First-principles data

Compound & Symmetry & Case & experimental value & Method & Remark & Theoretical band gap [eV] \\
\hline
HfPtSi & F-43m & +3% uniaxial strain along [001], other dimensions held & - & HSE06@PBE & - & 1.3 \\
ordered Sn0.5Ge0.5S & - & two-dimensional structure & - & DFT (LDA) & - & 1.2 \\
SrYGaO4 & I4mm & at 12 GPa & - & HSE06@PBE & doubtful: the k-points may have missed a band edge, or a crossing of bands & 5.6 \\
orthorhombic Ag2AlInSe4 & Aem2, No. 39 & - & - & PBE0 & - & 1.3 \\
orthorhombic iron monoboride (FeB) & Pnma, No. 62 & without spin polarization & FeB (Pnma): band gap 0 eV (a metal, no gap) & DFT-r2SCAN & - & 0.0 \\
cubic ZrO2 & Fm-3m & - & band gap 5.8 eV (cubic fluorite, indirect) & GW (G₀W₀@LDA) & - & 4.9 \\
tetragonal AgInO6Si2 & I-42m, No. 121 & at 12 gigapascals & - & DFT-HSE06 & - & 1.9 \\
KBr & Pm-3m & - & KBr (Fm-3m): band gap 7.6 eV & DFT-PBEsol & - & 4.0 \\
GeSiO4 & Cmmm & +2% uniaxial strain along [100] & - & GW (G₀W₀@PBE) & - & 4.9 \\
PbGe3S4 & Pm & - & - & rev-vdW-DF2 & - & 0.9 \\
rhombohedral MoSTe & R3m, No. 160 & - & - & HSE06@PBE & - & 0.7 \\
BSb & F-43m & - & - & B3LYP & - & 1.9 \\